Compound, Symmetry, Case, Method, Remark, Result
A-lanthanum sesquioxide, -, "native O interstitial neighboring a native O interstitial, ground-state structure at each charge state q", DD-r2SCAN, the pair may not be bound; not checked against measurements, (0/2-) charge transition level above the VBM 2.30 eV; pressure coefficient of the energy separation from the VBM up to the (0/-2) level 7 meV/GPa; d[E_C − ε(0/-2)]/dP -4 meV/GPa
SiOH(a) → OH(a) + Si(a) on the Mo(110) facet, -, -, optB88-vdW//rev-vdW-DF2, the same calculation in rev-vdW-DF2 missed its lab check, "E_TS − E_IS, with the adsorbed reactant as initial state 0.74 eV"
moly disilicide, I4/mmm, "C11b-type, uniaxial deformation normal to the (001) plane, zero transverse strain", r2SCAN, past the first instability in r2SCAN, elastic strain energy per atom under a tensile strain of 12% 222.2 meV per atom; elastic strain energy per atom under a tensile strain of 15% 314.1 meV per atom; elastic strain energy per atom under a tensile strain of 18% 409.0 meV per atom; elastic strain energy per atom under a tensile strain of 21% 502.3 meV per atom
gallium mononitride, -, "As-for-N substitution neighboring an interstitial H atom, total spin moment of 1 μB in the 0 charge state and 0 μB in the -1 charge state, with a metastable structure in the 0 charge state", HISS, one charge is never the lowest (negative U); such values missed their lab check, "vertical luminescence energy for conduction-band electron capture, initial defect charge 0 0.94 eV; vertical photoionization energy for electron emission from charge state -1 2.69 eV; vertical emission energy for radiative hole capture at charge state -1 1.37 eV; vertical photoionization energy for hole emission from charge state 0 3.12 eV"
nonpolar layered hexagonal AlN in which the layers are held flat and boron substitutes for 25% of the cations by filling neighboring basal layers in sequence, -, "Al36B12N48 supercell, zero stress", PBEsol, not checked against measurements, energy relative to the wurtzite phase 503.7 meV per formula unit
methyl-functionalized amorphous SiO2 (model of SiOCH) with 2.8 Si-CH3/nm² and 1.4 OH/nm², -, "reaction O-H* + MoCl5 → O-MoCl4* + HCl, 1.45 nm² supercell, gas pressure 10 Pa", transition-state theory on HSE06-D3(BJ)//r2SCAN+rVV10, r2SCAN+rVV10 missed its lab check on sticking probabilities; one patch of a glass that a learned potential made; the slab may have a lower form, "log10(r_net / s⁻¹) per site at 150 °C, competing reactions neglected 2.2; log10(r_net / s⁻¹) per site at 250 °C, competing reactions neglected 1.5; log10(r_net / s⁻¹) per site at 350 °C, competing reactions neglected 1.1; log10(r_net / s⁻¹) per site at 450 °C, competing reactions neglected 0.8"
Σ9 (111)/(-1-15)[1-10] asymmetric tilt grain boundary in rock-salt TiC, -, -, LAK + Landauer transport, the same calculation in r2SCAN missed its lab check on pure metals' clean boundaries, resistance–area product (RA) 18.9 fΩ m²; mean electron reflection probability for incidence from the (111) grain 86.5 %; mean electron reflection probability for incidence from the (-1-15) grain 85.7 %; G/A (Landauer) 0.04550 ×10¹⁵ S/m²
MgZr2, R-3m, at the r2SCAN equilibrium geometry, r2SCAN + Boltzmann transport with a constant relaxation time, this method missed its lab check on Hall coefficients for a constant mean free path; the mean Hall coefficient's sign depends on the scattering that is assumed; so anisotropic that a polycrystal's value can lie far from the mean, "ordinary Hall coefficient R_0 at 295 K in a weak field parallel to a (negative for electron-like carriers) -6.90 ×10⁻¹⁰ m³/C; ordinary Hall coefficient R_0 in the low-field limit (T = 295 K, H ∥ c, negative for electrons) -5.46 ×10⁻¹⁰ m³/C; orientationally averaged weak-field ordinary Hall coefficient at 295 K -6.42 ×10⁻¹⁰ m³/C"
aqueous [Ga(S2O3)(H2O)5]⁺, -, "octahedral, singlet, ligand bound by 1 S; ligand, in any protonation state: thiosulfate", ωB97M-V/SMD//B3LYP-D4 with no outer waters, -, WBI between Ga and the ligand's donor S 0.80; lowest Ga–OH2 Wiberg bond index 0.37; greatest Ga–O_w Wiberg index among the water ligands 0.39
gas-phase ion-pair formation e⁻ + MeOH → CH3⁺ + OH⁻ + e⁻, -, parent molecule: methanol, CCSD(T)//ωB97X-D3(BJ), not checked against measurements, thermochemical threshold at 0 K 11.89 eV
the reaction CH3N(C)CH3* → N(CH3)2* + C* on Al/Rh-terminated RhAl(110), -, -, rev-vdW-DF2, -, "length of the breaking C-N bond in the transition state 2.51 angstrom; ν_imag of the transition state (magnitude, slab frozen) 81 cm-1; net atomic Bader charges summed over the adsorbate in the transition state -1.18 e; zero-point energy correction to the forward activation energy -0.09 eV"
a-InGaZnO (In:Ga:Zn = 1:2:1), -, "O atom (bonded to 1 In and 2 Ga; 3.49 Å from the defect) at interstitial H (charge +1; as a hydroxyl; nearest metals Zn at 2.4 Å, Zn at 2.5 Å, Zn at 2.7 Å, Ga at 3.1 Å and Ga at 3.1 Å)", LAK on r2SCAN geometries, "such values missed their lab check; a learned potential made the glass; the sign means little, as η is near 1", C_Q(¹⁷O) -2.95 MHz
bare W(110) slab, -, "reaction HfCp(NMe2)3 → C11H22HfN3* + H* (by C-H scission; HfCp(NMe2)3 = (cyclopentadienyl)tris(dimethylamido)hafnium) at a full inhibitor layer of pyridine (bound by pyridine → C5H4N* + ½ H2; 4.7 per nm²), less one molecule per cell,, supercell area of 1.48 nm²", rev-vdW-DF2//r2SCAN+rVV10, "not checked against measurements; a product has no bond to the surface, and might desorb; the inhibitors move aside, over an unknown barrier", reaction energy from the separated reactants to the adsorbed products -0.20 eV
a-InGaZnO (In:Ga:Zn = 3:1:1), -, "O atom (bonded to 3 In at 2.03 to 2.11 Å), defect-free, melt-quenched sample 3", HSE06 on r2SCAN geometries, such values missed their lab check; a learned potential made the glass, C_Q(¹⁷O) 5.31 MHz
wurtzite ZnO, P63mc, "Sn on Zn's site next to a vacancy of Zn, charge +2, spin 1, about Cs symmetry, nucleus: O with 4 Zn at 1.95 to 1.99 Å, 3.02 Å from the atom with the most spin, mean of 2 alike", DD-PBE0 on HSE06 geometries, -, ¹⁷O Fermi contact term -1.92 MHz; anisotropic ¹⁷O hyperfine coupling constant b (A∥ = a + 2b) -3.06 MHz; ¹⁷O quadrupole coupling constant -0.64 MHz; spin-up minus spin-down electron count in the atom's Voronoi cell 0.033 electrons
gaseous NbO, -, name: niobium monoxide, ωB97M-V without VV10//ωB97X-D3(BJ), not checked against measurements, mean static electronic polarizability ⟨α⟩ 15.2 Å3